amorphous InGaZnO4 with a low mass density of 5.53 g cm⁻³, Zn atom (bonded to 4 O; 3.84 Å from the defect) at an O vacancy holding two H (charge +2; as one H on metal and a hydroxyl; the missing O was bonded to 1 In and 2 Ga; nearest metals Ga at 1.7 Å, In at 2.2 Å, Ga at 2.5 Å, Zn at 3.0 Å and Ga at 3.5 Å) by DFT-r2SCAN (remark: such values missed their lab check; a learned potential made the glass) => QCC C_Q for Zn-67 26.9 MHz, electric field gradient asymmetry parameter 0.06